Simulation summary

(101)-oriented α-cristobalite SiO₂ with a single-silanol surface concentration of 4.9 × 10¹⁴ cm⁻², C atom (in C16H41N4Nb; bonded to N and 3 C) of reacted Nb(NtBu)(NEt2)3 (turned into C16H41N4Nb (with H2 from the slab, on O)), surface coverage 0.61 nm⁻² / HSE06 ΔSCF on r²SCAN+rVV10 geometries (remark: its lab check passed, but had no case like this; other products may be lower) / C 1s binding energy (referenced to the vacuum level of the adsorbate-free surface, calibrated to one measured line): 291.71 eV